With DFT (PBE), we obtain for PdPt<sub>3</sub>GeSi<sub>3</sub> [Pm, #6] an average Pt-site bond length (10 nearest neighbors) of 2.715 Å.